First-principles data

Mg2Zr7Pt in P4/mmm | r²SCAN | volumetric mass density: 6.65 g/cc | cohesive energy: 5.08 eV/atom | DOS at the Fermi level: 0.833 per eV per atom
NbO2Cl in Cmcm | r2SCAN+rVV10 | volumetric mass density: 4.22 g/cc | cohesive energy: 5.96 eV/atom
triclinic NiK3SiO5 in P-1 | r²SCAN | volumetric mass density: 2.91 g/cc | energy above the lowest-energy combination of other phases: 87 meV/atom | cohesive energy: 4.58 eV/atom
Y2Pd2Pb in P4/mbm | r²SCAN | volumetric mass density: 8.85 g/cc | energy above the lowest-energy combination of other phases: -36 meV/atom | cohesive energy: 4.75 eV/atom | DOS at the Fermi level: 0.51 per eV per atom
tetragonal CoCaGe3 in I4mm | r²SCAN | volumetric mass density: 5.91 g/cc | cohesive energy: 4.04 eV/atom | DOS at the Fermi level: 0.36 per eV per atom
C4H10O3Se3 in P1 | r2SCAN+D3 | volumetric mass density: 2.33 g/cc
monoclinic CdLa2O4 in C2/m | r²SCAN | volumetric mass density: 6.13 g/cc | energy above the lowest-energy combination of other phases: 41 meV/atom | cohesive energy: 5.85 eV/atom
tetragonal TaTl2LiS4 in I-4 | GGA-PBE | volumetric mass density: 5.34 g/cc | energy above the lowest-energy combination of other phases: 35 meV/atom | cohesive energy: 4.08 eV/atom
V2PoO7 in F222 | r²SCAN | volumetric mass density: 3.39 g/cc | energy above the lowest-energy combination of other phases: 204 meV/atom | cohesive energy: 5.01 eV/atom
tetragonal Fe2MnB2 in P4/mbm | GGA-PBE | volumetric mass density: 7.08 g/cc | energy above the lowest-energy combination of other phases: 101 meV/atom | cohesive energy: 5.53 eV/atom | DOS at the Fermi level: 0.66 per eV per atom
cubic CrNaCs2Cl6 in Fm-3m | r2SCAN+rVV10 | volumetric mass density: 3.46 g/cc | energy above the lowest-energy combination of other phases: -16 meV/atom | cohesive energy: 3.52 eV/atom
rhombohedral GaBe3Ti2 in R-3m | r²SCAN | volumetric mass density: 4.41 g/cc | energy above the lowest-energy combination of other phases: -3 meV/atom | cohesive energy: 4.28 eV/atom | DOS at the Fermi level: 0.17 per eV per atom
K3ErO3 in C2/m | r²SCAN | volumetric mass density: 3.75 g/cc | energy above the lowest-energy combination of other phases: 101 meV/atom
Cs2NaAlAs2 in Ibam | r2SCAN+rVV10 | volumetric mass density: 4.23 g/cc | energy above the lowest-energy combination of other phases: -66 meV/atom | cohesive energy: 2.84 eV/atom
RbAuSi4As4 in P2/m | r2SCAN+rVV10 | volumetric mass density: 4.66 g/cc | cohesive energy: 3.82 eV/atom
monoclinic NiNaCs2F6 in C2/m | r2SCAN+U | volumetric mass density: 4.61 g/cc
rhombohedral Rb3Sb7 in R3c | r2SCAN+rVV10 | volumetric mass density: 4.37 g/cc | energy above the lowest-energy combination of other phases: 31 meV/atom | cohesive energy: 2.53 eV/atom
hexagonal GaNiLa in P-62m | r²SCAN | volumetric mass density: 7.53 g/cc | energy above the lowest-energy combination of other phases: 64 meV/atom | cohesive energy: 4.36 eV/atom | DOS at the Fermi level: 0.76 per eV per atom
tetragonal ZrLaSi in P4/nmm | r²SCAN | volumetric mass density: 5.64 g/cc | energy above the lowest-energy combination of other phases: 66 meV/atom | cohesive energy: 5.41 eV/atom | DOS at the Fermi level: 0.80 per eV per atom
rhombohedral TiBaO3 in R3m | GGA-PBEsol | volumetric mass density: 6.10 g/cc; vs measured: TiBaO3 (tetragonal, P4mm): density = 6000 kg/m³
Ba5P2Br4 in C2/m | r²SCAN | volumetric mass density: 3.92 g/cc | energy above the lowest-energy combination of other phases: 48 meV/atom | cohesive energy: 4.02 eV/atom
Ac6OsI10 in P-1 | r2SCAN+rVV10 | volumetric mass density: 6.09 g/cc | energy above the lowest-energy combination of other phases: 11 meV/atom | cohesive energy: 4.19 eV/atom | DOS at the Fermi level: 0.00 per eV per atom
triclinic ScCu3Rb2F12 in P1 | r²SCAN | volumetric mass density: 4.02 g/cc | energy above the lowest-energy combination of other phases: 16 meV/atom | cohesive energy: 4.20 eV/atom | DOS at the Fermi level: 0.14 per eV per atom
cubic Be4MnZr in F-43m | r²SCAN | volumetric mass density: 4.60 g/cc | energy above the lowest-energy combination of other phases: 70 meV/atom | cohesive energy: 4.19 eV/atom | DOS at the Fermi level: 0.24 per eV per atom
cubic CrMnNaBr6 in F-43m | r2SCAN+U | volumetric mass density: 3.66 g/cc | energy above the lowest-energy combination of other phases: 214 meV/atom
tetragonal Cu2Ca3O4I2 in I4/mmm | r2SCAN+rVV10 | volumetric mass density: 4.88 g/cc | energy above the lowest-energy combination of other phases: -10 meV/atom | cohesive energy: 4.67 eV/atom
FeCrF6 in P42nm | r2SCAN+rVV10 | volumetric mass density: 3.86 g/cc | energy above the lowest-energy combination of other phases: 40 meV/atom | cohesive energy: 4.60 eV/atom
triclinic Bi2B6O9S3 in P-1 | r2SCAN+rVV10 | volumetric mass density: 4.32 g/cc | energy above the lowest-energy combination of other phases: 61 meV/atom | cohesive energy: 5.88 eV/atom
β-Sn5Ti6 | r²SCAN | volumetric mass density: 6.90 g/cc | energy above the lowest-energy combination of other phases: -13 meV/atom | cohesive energy: 4.43 eV/atom | DOS at the Fermi level: 0.65 per eV per atom
Rb2MgCdH6 in Fm-3m | r²SCAN | volumetric mass density: 3.67 g/cc | energy above the lowest-energy combination of other phases: 53 meV/atom | cohesive energy: 2.03 eV/atom
tetragonal HgRb2O2 in I4/mmm | r²SCAN | volumetric mass density: 5.50 g/cc | energy above the lowest-energy combination of other phases: -248 meV/atom | cohesive energy: 2.68 eV/atom
Ti4N5 in C2/m | GGA-PBE | volumetric mass density: 4.62 g/cc | energy above the lowest-energy combination of other phases: 33 meV/atom | cohesive energy: 6.77 eV/atom | DOS at the Fermi level: 0.22 per eV per atom